Calculated properties

- PtPdTe2Se2 (P3m1): PBEsol volume 21.6 Å³/atom
- Fe3MnPtNi (P4mm): PBEsol (remark: doubtful) lattice constant a 2.559 Å, lattice constant c 10.63 Å, density 11.36 g/cm³, mean distance to the nearest neighbour 2.486 Å, shortest distance from Ni to its first shell of neighbours 2.481 Å, longest distance from Ni to its first shell of neighbours 2.559 Å